{"compound": "2H-MoS2 (P63/mmc) with Re on 4.17% of the Mo sites (7.7×10²⁰ cm⁻³)", "system": "bulk layered crystal, periodic array of neutral dopants, at the undoped r2SCAN+rVV10 lattice, no spin-orbit coupling", "method": "LAK on r²SCAN+rVV10 geometries", "remark": "not checked against measurements", "center of the conduction-band Re d level relative to the valence band edge [eV]": 1.35, "lower edge of the Re d level in the conduction band relative to the VBM [eV]": 1.22, "high-energy edge of the rhenium d level in the conduction band, measured from the top of the valence band [eV]": 1.47, "proportion of states occupied in the conduction-band Re d level [%]": 0.0, "Re contribution to the Re d-derived level in the conduction band [%]": 28}